First-principles data

P42/nmc Hf0.75Zr0.25O2 containing 6.25% uncompensated V_O per O site, stress-free, one quasi-random Hf24Zr8O60 cell; DFT-PBEsol (remark: the same calculation in r2SCAN+rVV10 missed its lab check; the tetragonal cell is distorted, and is tetragonal only on average; the cell is held, and may deform if free; the gap is narrow, which makes responses unsure; linear only in small fields; functionals disagree widely); mean static permittivity (at fixed strain): 44.8; lowest principal static permittivity (at fixed strain): 21.3; middle principal static permittivity (at fixed strain): 50.3; highest principal static permittivity (at fixed strain): 62.9
perovskite SrZrO3:Ba (2 Ba_Sr per 8 f.u.), one quasi-random cell, stress-free, space group P21/m, pseudocubic axes a ≤ b ≤ c, single domain at 0 K and fixed strain; DFT (LDA) (remark: the same calculation in r2SCAN+rVV10 missed its lab check); mean static permittivity: 36.6; static permittivity along a: 38.3; static permittivity along b: 38.8; static permittivity along c: 32.8
rock-salt-structured MgO with Mg-site Ba substitution (1 in 16 f.u.), stress-free, space group Im-3m, pseudocubic axes a ≤ b ≤ c, single domain at 0 K and fixed strain; DFT-PBEsol (remark: the same calculation in r2SCAN+rVV10 missed its lab check; r2SCAN+rVV10 misses the rise in permittivity seen in real (Be,Mg)O films); mean static permittivity: 21.0; static permittivity along a: 21.0; static permittivity along b: 21.0; static permittivity along c: 21.0
Sc/Ta co-substituted HfO2 (monoclinic, P21/c) with cation fractions of 3.12% and 3.12%, respectively, stress-free, one quasi-random Hf30ScTaO64 cell; r²SCAN+rVV10; mean static permittivity (at fixed strain): 17.6; lowest principal static permittivity (at fixed strain): 14.3; middle principal static permittivity (at fixed strain): 18.3; highest principal static permittivity (at fixed strain): 20.0
polar orthorhombic (Pca21) ZrO2 with Ca on 3.12% of the cation sites and compensating vacancies on 1.56% of the O sites, (111) film at +3% biaxial strain, one quasi-random Zr31CaO63 cell; DFT-r2SCAN (remark: not checked against measurements; the polar phase is strongly distorted); mean static permittivity (at fixed strain): 33.9; static permittivity normal to the film (at fixed strain): 34.7; mean optical permittivity: 4.93; static permittivity along the long axis a (at fixed strain): 22.7; static permittivity along b (at fixed strain): 35.1; static permittivity along the polar axis c (at fixed strain): 44.0
Dy-doped polar orthorhombic Hf0.5Zr0.5O2 (Pca2₁) with Dy on 6.25% of cation sites and charge-compensating vacancies on 1.56% of O sites, stress-free, one quasi-random Hf15Zr15Dy2O63 cell; r²SCAN+rVV10; mean static permittivity (at fixed strain): 22.9; static permittivity along the long axis a (at fixed strain): 19.9; static permittivity along b (at fixed strain): 24.1; static permittivity along the polar axis c (at fixed strain): 24.7
beryllium-doped TiO2 in the rutile phase (1 Be replacing Ti, 1 Be interstitial, 16-f.u. cell), lowest arrangement found, stress-free, space group C2/m, the ideal rutile cell's axes a ≤ b, single domain at 0 K and fixed strain; r²SCAN+rVV10 with PBEsol's Born charges and ε∞ (remark: this method missed its lab check; the rutile cell is partly reconstructed; the rutile cell can't hold a distortion that may lower it; undoped rutile TiO2 comes out much too soft); mean static permittivity: 145; static permittivity along a: 80.2; static permittivity along b: 143; static permittivity along c: 213
tetragonal (P42/nmc) ZrO2 with Ca on 6.25% of the cation sites and compensating vacancies on 3.12% of the O sites, stress-free, one quasi-random Zr30Ca2O62 cell; DFT (LDA) (remark: the same calculation in r2SCAN+rVV10 missed its lab check; the cell is held, and may deform if free; functionals disagree widely); mean static permittivity (at fixed strain): 36.0; lowest principal static permittivity (at fixed strain): 24.3; middle principal static permittivity (at fixed strain): 38.9; highest principal static permittivity (at fixed strain): 44.9